Formula & Space group & System & Method & Remark & Result \\
\hline
ferroelectric Pca2_1 Hf0.5Zr0.5O2(001) film sandwiched between Mo(110) electrodes under short-circuit conditions & - & 8 cation planes thick, ordered alloy, bcc Mo strained to fit the film, abrupt single-domain model, polarization counted from cubic fluorite, polarized from bottom to top, with one O vacancy between cation planes 1 and 2 from the bottom, on a site that is threefold in the bulk, one per 79 Å², neutral cell, planes counted from the interface that the polarization points away from & r2SCAN+rVV10 & not checked against measurements & local density of states at the Fermi energy in cation plane 1 0.12 per eV per cation; local density of states at the Fermi energy in cation plane 2 0.010 per eV per cation; local density of states at the Fermi energy in cation plane 3 0.00064 per eV per cation; local density of states at the Fermi energy in cation plane 4 4.6e-05 per eV per cation; local density of states at the Fermi energy in cation plane 5 5.5e-05 per eV per cation; local density of states at the Fermi energy in cation plane 6 0.00066 per eV per cation \\
gas-phase reaction NH2I → NH2 + I & - & - & PBE0-D3(BJ) & not checked against measurements & bond dissociation energy at 298 K (as an enthalpy) 178.1 kJ/mol; reaction entropy ΔSr (298 K, 1 bar) 116 J/(mol K) \\
amorphous Ga-Zn-O with Ga:Zn = 1:1 & - & Ga atom (neighbours O at 1.85, 1.86 and 1.87 Å; H at 1.70 Å; nearest metal Ga at 3.06 Å; 1.7 Å from the defect) at an O vacancy holding one H (charge 0; as H on metal; the missing O was bonded to 2 Ga and 1 Zn; nearest metals Ga at 1.8 Å, Ga at 2.0 Å, Zn at 2.4 Å, Ga at 3.6 Å and Ga at 3.7 Å) & LAK on r2SCAN geometries & not checked against measurements; a learned potential made the glass; the isotropic part lacks core polarization; this form is never the stable one in HSE06 & ⁶⁹Ga isotropic hyperfine coupling constant 339 MHz; principal ⁶⁹Ga hyperfine coupling constant of smallest magnitude 321 MHz; gallium-69 principal hyperfine parameter A of intermediate magnitude 321 MHz; ⁶⁹Ga hyperfine tensor eigenvalue of greatest magnitude 374 MHz \\
NiAl (nickel monoaluminide) & Pm-3m & relaxed [100] tensile loading at a fixed hydrostatic pressure of 8 GPa, with the pressurized crystal as the stress and strain reference & DFT-PBEsol & - & true tensile stress σ at ε = 1% 1.17 GPa; true tensile stress σ at ε = 2.5% 2.64 GPa; true tensile stress σ at ε = 5% 4.65 GPa; true tensile stress σ at ε = 7.5% 6.27 GPa; true tensile stress σ at ε = 10% 7.68 GPa; true tensile stress σ at ε = 12.5% 8.95 GPa \\
amorphous In-Ga-Zn oxide (In:Ga:Zn = 3:2:1) & - & O atom (bonded to 1 In, 1 Ga and 1 Zn; 2.84 Å from the defect) at an O vacancy holding two H (charge 0; as two H on metals; the missing O was bonded to 2 In and 1 Zn; nearest metals In at 2.0 Å, Zn at 2.3 Å, In at 2.4 Å, Ga at 2.8 Å and Ga at 3.4 Å) & LAK on r2SCAN geometries & such values missed their lab check; a learned potential made the glass & ¹⁷O NMR quadrupolar coupling parameter C_Q 4.02 MHz \\
Ni_Mo in free-standing monolayer 2H-MoTe2 & - & - & rev-vdW-DF2 & such values missed their lab check & (0/-1) acceptor level above the valence band 0.79 eV; (0/-1) acceptor level below the conduction band 0.32 eV; CTL (0/-1) w.r.t. vacuum -4.29 eV; (-1/-2) double acceptor level above the valence band 1.37 eV; (-1/-2) double acceptor level below the conduction band -0.26 eV; CTL (-1/-2) w.r.t. vacuum -3.71 eV \\
3C-SiC crystal (F-43m) with 1.5×10²¹ gallium atoms per cubic centimeter incorporated on 3.12% of its silicon sites & - & periodic charge-neutral doping, pristine r2SCAN lattice constants, SOC not included & HSE06 on r2SCAN geometries & this method missed its lab check & computed dopant-induced band-gap change ΔEg between host-derived band edges -0.066 eV \\
Al(111)/wz-Al0.67Sc0.33N(0001)/Al(111) heterostructure under short-circuit conditions & - & 8 cation planes thick, ordered alloy with zigzag chains of the rarer cation, fcc Al strained to fit the film, abrupt single-domain model, with 1/3 N added for each outermost cation at its top interface, polarized toward the top interface & RPBE on r2SCAN+rVV10 geometries & not checked against measurements; an electrode reconstructed; an electrode reconstructed in the reference capacitor & top-contact Schottky barrier for electrons minus that of the stoichiometric contact -0.25 eV \\
beta-Si3N4 & P63/m & interstitial C, charge 0, spin 1, about Cs symmetry, nucleus: N with 3 Si at 1.72 to 1.74 Å, 4.03 Å from the atom with the most spin, mean of 2 alike & DFT-HSE06 & - & ¹⁴N HFC principal value Aii (lowest in magnitude) 0.73 MHz; intermediate-magnitude principal value of the ¹⁴N hyperfine tensor 0.78 MHz; largest-magnitude principal value of the ¹⁴N hyperfine tensor 2.08 MHz; core-polarization contribution to the ¹⁴N isotropic hyperfine coupling constant -0.34 MHz \\
gas-phase reaction CH3C(CH2)OH → CH3CCH + H2O & - & - & PBE0-D3(BJ) & the same calculation in ωB97M-V missed its lab check on main-group barriers & activation enthalpy at 298 K (one step) 330.1 kJ/mol; transition-state entropy relative to reactants at 298 K and 1 bar, one step 11 J/(mol K) \\
α-cristobalite SiO2(101) with 4.9 single silanols per nm² & - & reaction O-Hf(C5H5)(NMe2)2* + H → O-Hf(C5H5)(NMe2)* + HNMe2 (ligand's removal by a hydrogen atom; following O-H* + HfCp(NMe2)3 → O-Hf(C5H5)(NMe2)2* + HNMe2; the grafted Hf is bonded to one O of the surface), 1.63 nm² cell & r2SCAN+rVV10 & the surface has already gained unpaired spins & ZPE(TS) − ZPE(adsorbed state) -0.01 eV; ZPE contribution to the adsorption energy of the precursor state before reaction 0.16 eV \\
brookite TiO2(100) (Pbca, free-standing slab, 6 cation layers) & - & indices for (a, b, c) = (9.2, 5.4, 5.1) Å, 3 HF(ads) per 28 Å² on each side & r2SCAN+rVV10 & the same calculation in HSE06 missed its lab check; some molecules are loosely bound and turn easily; sensitive to the arrangement of H; the k-mesh can miss a band edge & ionisation potential from the bulk valence band maximum averaged over the two faces 7.97 eV \\
diamond cubic Si & Fd-3m & Pd on Si's site, net spin 0 μB at charge 0 and 1 μB at charge -1 & HISS & the spin is unsure; such values missed their lab check & vertical photoluminescence energy for electron capture at charge 0 0.21 eV; E_abs for electron photoemission to the conduction band from q = -1 (vertical) 0.55 eV; vertical emission energy for radiative hole capture at charge state -1 0.87 eV; vertical valence-band-to-defect transition energy, initial charge 0 1.21 eV \\
isolated system of one neutral fluorine atom and one neutral silicon atom & - & collision: head-on, energy: CM frame, electronic state: lowest found & scalar-relativistic LDA & not checked against measurements & minimum internuclear distance at a collision energy of 1000 eV 0.3288 Å; minimum internuclear distance at a collision energy of 3000 eV 0.1983 Å \\
Cp adsorbed on Si-terminated hexagonal MoSi2(10-11) & - & - & rev-vdW-DF2 & this method missed its lab check & formation energy relative to CH4(g) and H2(g) 5.37 eV \\
monoclinic ZrO2(-111), hydroxylated (4.5 bridging OH per nm²) & - & HfCl4 adsorbed on a full inhibitor layer of trimethoxy(propyl)silane (bound by Si(nPr)(OMe)3 + H* → SiC5H13O2* + CH4O; 2.3 per nm²), less one molecule per cell,, 1.33 nm² of surface per supercell & rev-vdW-DF2//r2SCAN+rVV10 & not checked against measurements & energy of molecular adsorption, with negative values meaning bound -2.72 eV \\